Task: estimate the GGA-PBEsol result for a neutral N vacancy (next to 4 Al) in InGa2Al2N5 [Cm] (30-atom cell) (remark: doubtful: it relaxed to a cell whose proportions differ from the given one's by over 8%).
Answer: calculated widest band gap in the vicinity of the Fermi level 1.238 eV and calculated gap between the highest occupied and lowest unoccupied levels 0.000 eV

Task: estimate the DFT-LDA result for ferroelectric LiTaO3.
Answer: calculated widest band gap in the vicinity of the Fermi level 3.608 eV and calculated gap between the highest occupied and lowest unoccupied levels 3.608 eV
Measurements on LiTaO3 (R3c) find a band gap of 4.6 eV.